Compound & Case & Method & Remark & E_B(Si 2p3/2) (adsorbate-free surface E_vac = 0, calibrated to one experimental line) [eV] & Si 2p3/2 core-level shift with respect to the substrate line [eV] \\
\hline
bare β-Si3N4(0001) & surface Si atom (bonded to 3 N, and to C of the adsorbate; 0.3 Å below the adsorbate-free surface's top heavy atom) beside intact adsorbed SiMe4, coverage 0.67 per nm² & PBEsol ΔSCF on r2SCAN+rVV10 geometries & its lab check passed, but had no case like this; the surface is metastable, as it has a lower form; at best metastable, as a reacted form is lower & 106.75 & 0.02 \\
F-terminated Si(100)-(2×1) (one F per dimer atom) & surface Si atom (bonded to F and 2 Si, and to C of the adsorbate; 1.4 Å below the adsorbate-free surface's top heavy atom; one of 2 alike) beside reacted CF2 (inserted into a surface Si-Si bond), surface concentration Γ = 0.85 nm⁻² & HSE06 ΔSCF on r2SCAN+rVV10 geometries & other products may be lower & 107.03 & 1.31 \\
α-cristobalite SiO2(101) surface with 4.9 single silanol groups per nm² & Si atom (in a molecule with no bond to the surface; bonded to 2 H and 2 N) of intact adsorbed SiH2(NMe2)2, surface concentration Γ = 0.61 nm⁻² & HSE06 ΔSCF on r2SCAN+rVV10 geometries & its lab check passed, but had no case like this & 106.88 & -1.81 \\